Computed values

When a free-standing (010) film of 6 cation layers cut from polar orthorhombic (Pca21) HfO2 (polar axis c, 2×1 cell, bare) is calculated with HSE06 on r²SCAN+rVV10 geometries (remark: this method missed its lab check; the k-mesh can miss a band edge), the ionization energy from the bulk VBM at the surface with the higher vacuum level is 9.38 eV and the ionization energy from the bulk VBM at the surface with the lower vacuum level is 9.35 eV.
When W at the Al position (W_Al) in AlN (aluminum nitride) (defect charge +1, spin magnetic moment 2 μ_B) is calculated with HSE06 (partly with r²SCAN force constants) + T-matrix (remark: not checked against measurements; the defect's scattering is probably a little low; a weak resonance can come from the cell's size; leaves out scattering by the defect's spin or reorientation), the phonon frequency at the scattering resonance is 2.3 THz.
When thermal ALD of Ru on Ru(10-11) from Ru(trimethylenemethane)(CO)3, followed by NH3 (doses: 10 Pa for 2 s then 100 Pa for 10 s, with 5 s purges, tmm: trimethylenemethane) is calculated with a mean-field microkinetic model on r²SCAN+rVV10//rev-vdW-DF2 (worse than guessing on published processes) (remark: this model missed its lab check; the model has no sink for the precursor's carbon, so any that stays limits growth; no growth of Ru, with solid C favoured; that may be false, as this functional puts deposition too far uphill), the net growth per cycle (GPC) of Ru at 200 °C is 0.00 atoms/nm² and the net growth per cycle (GPC) of Ru at 300 °C is 0.00 atoms/nm².
When Cl_O in amorphous In-Ga-Zn-O (In:Ga:Zn = 5:1:6) (charge +1, as a chloride ion, with Cl bonded to Zn at 2.30 Å, Zn at 2.49 Å, In at 2.56 Å, Zn at 2.69 Å) is calculated with r²SCAN (remark: a learned potential made the glass), the harmonic wavenumber of the highest localised defect vibration (host immobilised) is 296 cm^-1 and the Bader charge on that Cl atom is -0.66 e.
We ran HSE06 on r²SCAN+rVV10 geometries on an isolated slab with 2 metal-atom layers built from bulk P42/nmc ZrO2 in the (110) orientation (orientation given for a 3.6 × 3.6 × 5.2 Å bulk cell, each surface carrying 2 adsorbed H2O per 26 Å²) (remark: not checked against measurements) and found that its E − E_ref (ref.: bulk monoclinic P21/c with isolated H2O at 0 K) is 5.5 meV per cation and its E_rel of the parent crystal (reference: bulk monoclinic P21/c) is 95.3 meV per cation.
We ran r²SCAN molecular dynamics on one impact of a neutral 25 eV H atom on single layer of MoS2 (target at 0 K, bombarded at normal incidence, line of incidence 1.44 and 1.89 Å from two S atoms in the top surface plane, depth zero at the highest host atom, negative on the vacuum side) (remark: one trajectory, not a mean) and found that its instantaneous separation r between the projectile and its nearest neighbour at 5.6 fs is 1.49 Å, its instantaneous separation r between the projectile and its nearest neighbour at 6.1 fs is 1.45 Å, its instantaneous separation r between the projectile and its nearest neighbour at 7.4 fs is 1.63 Å, its instantaneous separation r between the projectile and its nearest neighbour at 9.3 fs is 1.60 Å, its instantaneous separation r between the projectile and its nearest neighbour at 10.2 fs is 1.92 Å and its instantaneous separation r between the projectile and its nearest neighbour at 12 fs is 2.88 Å.
When the gas-phase reaction NbF5 + H2O → NbF4(OH) + HF is calculated with CCSD(T)//PBE0-D3(BJ) (remark: not checked against measurements; the saddle lies below the separated products; the barrier from the reactants' complex may be much higher), the one-step enthalpic barrier at 298 K, measured from the isolated reactants is 6.6 kJ/mol.
When a freestanding rutile-type SnO2 (P42/mnm) nanosheet with (101) faces and a thickness of 6 cation layers (surface oxygen replaced by chlorine (2 Cl per O), 1 O exchanged per side per 27 Å²) is calculated with one-shot HSE06 on r²SCAN+rVV10 orbitals and geometries (remark: not checked against measurements), the surface energy (mean of both faces, relative to the crystal and free HCl and H2O at 0 K) is 0.83 J m-2, the energy relative to the bulk rutile (P42/mnm) phase and free HCl and H2O at 0 K is 236.1 meV per cation, the ΔE per O → 2 Cl exchange vs. the bare slab (HCl in, H2O out, negative if favorable) is -1.367 eV and the IP − IP_bare (each from the bulk valence band edge and averaged over both faces) is 0.67 eV.